First-principles data

When CaNb$_{2}$B$_{6}$ (space group P6/mmm) is calculated with PBE, the bulk modulus is 211 GPa.
We ran PBE on TmLuPdPt (space group F-43m) (remark: 4f moments left out) and found that its net magnetic moment is 0.00 μB/atom.
When TlPrHgTe$_{3}$ (space group Cmcm) is calculated with r²SCAN+rVV10, the formation energy is -0.88 eV/atom.
When cubic perovskite strontium ferrate(IV) is calculated with r2SCAN, the volume is 11.2 Å³/atom.
When Ho$_{2}$(BF$_{4}$)$_{3}$F$_{3}$ (space group P6$_{3}$/mmc) is calculated with HSE06, the volume is 20.5 Å³/atom.
We ran r2SCAN on Cs$_{2}$RbHgF$_{5}$ (space group Pmc2$_{1}$) and found that its calculated band gap is 2.42 eV.
We ran r²SCAN+rVV10 on BeFe$_{2}$Se$_{4}$ (space group I-4) and found that its largest atomic moment is 3.45 μB, its magnetisation is 0.00 T and its lead of parallel spins over the best other order is -453 meV per magnetic atom.
As measured, MgB7 (MgAlB14 type, Imma) has a density of 2.59 g/cm³ (powder). We ran PBE on magnesium heptaboride (MgB$_{7}$) (space group Cmmm) and found that its density is 2.45 g/cm³, its cohesive energy is 5.62 eV/atom and its states at Fermi level is 0.00 per eV per atom.